r2SCAN+rVV10 gives a zero-bias junction of w-Al₀.₈₆B₀.₁₄N(0001) with Ti-terminated TiN(111) on both sides (8 cation planes thick, ordered alloy with zigzag chains of the rarer cation, rock-salt TiN strained to fit the film, single domain, at the interface that the polarization points toward) (remark: not checked against measurements; an interface reacted; the film reconstructed here) a surface density of contacts between the film's N and the electrode's Ti of 5.4 per nm², a shortest contact distance between film N and electrode Ti atoms of 2.09 angstrom, an interatomic distance averaged over N(film)···Ti(electrode) contacts of 2.14 angstrom, a surface density of contacts between the film's Al and the electrode's Ti of 25.1 per nm², a shortest contact distance between film Al and electrode Ti atoms of 2.72 angstrom and an interatomic distance averaged over Al(film)···Ti(electrode) contacts of 2.97 angstrom.